IrSi (Pnma), interstitial P, another low site, P takes a site of Si and pushes that atom out, P next to 6 Ir and 2 Si, host Si displaced off the lattice sites, 0.14 Å from the nearest ideal Si site; PBEsol on rescaled r2SCAN geometries (remark: not checked against measurements; the lowest interstitial has a host atom off its site, which may take a high barrier to reach); E − E_ref (no ZPE, ref. = most stable site in r2SCAN, with P adjacent to 6 Ir + 2 Si and host Si moved off-lattice) 0.11 eV
hexagonal La2O3 (P-3m1), N on O's site next to Zr on La's site, charge +3, spin 1/2, on the O site with 4 La at a mean 2.39 Å, about C1 symmetry, nucleus: La with 7 O at 2.32 to 2.75 Å and 1 N at 3.26 Å, 3.26 Å from the atom with the most spin; hybrid DFT (HSE06); Voronoi spin population of the atom 0.005 electrons; Np↑ − Np↓ in the atom's PAW sphere 0.002 electrons; atomic d spin population ρd (PAW sphere) 0.001 electrons; f-orbital spin population in the atom's PAW sphere 0.001 electrons
wurtzite AlN with Hf on 6.25% of the cation sites and compensating vacancies on 2.08% of the cation sites, (0001) film at +2% biaxial strain, one quasi-random Al44Hf3N48 cell, lowest unconstrained path found for polarization reversal in 48 formula units; r2SCAN+rVV10; transition-state cell volume normalised by the number of cation sites 22.09 Å³; saddle-point c/a ratio 1.555; calculated band-gap energy (at the transition state) 2.96 eV
reaction Al(C2H5)2(EtCp)* → Al(C2H5)(EtCp)* + C2H5* on Al/Ru-terminated RuAl(110); rev-vdW-DF2; stretched Al-C bond length in the TS geometry (bond breaking) 2.50 Å; ν‡ (magnitude of the imaginary frequency, fixed slab) 109 cm-1; net adsorbate charge at the transition state from Bader analysis -0.26 e; ΔZPE‡ (forward) 0.04 eV